Computed values

[DFT (PBEsol)] orthorhombic Ti2PtNiSi2 (Pmn2_1): near-Fermi-level density of states (DOS, window half-width ≈ 0.4 eV) = 0.475 states/eV per atom
[MACE-MPA-0 (machine-learned potential)] cubic RuFe (Pm-3m), (110) facet, 10.5 Å thick layer: γ_surf = 2.2 J/m²
[r2SCAN+D3(BJ)] monoclinic SbGaSe2Te (Cm), sheet, 1-layer: near-Fermi-level density of states (DOS, window half-width ≈ 0.2 eV) = 0.088 states/eV per atom
[SevenNet-l3i5 (machine-learned potential)] monoclinic ordered NbAs0.5P0.5 (Pc): formation energy = -0.8 eV/atom